DFT results

When the reaction Ni(CH2CHCH2)Cp(g) → Ni(s) + CpH(g) + 1/2 CH2CHCHCH2(g) + 1/2 C2H2(g) is calculated with optB88-vdW//rev-vdW-DF2 (remark: this method missed its lab check, putting depositions too far uphill), the reaction energy (electronic) is 0.74 eV, the reaction Gibbs energy at 200 °C with all gaseous species at partial pressures of 1 bar is -0.09 eV, the reaction Gibbs energy at 300 °C with all gaseous species at partial pressures of 1 bar is -0.25 eV and the reaction Gibbs energy at 400 °C with all gaseous species at partial pressures of 1 bar is -0.41 eV.

We ran r2SCAN on interstitial K in Zn4SeS3 (P-43m) (an ordered alloy) (remark: this charge state isn't settled) and found that its dNN(K–S) at q = -1 is 2.78 Å.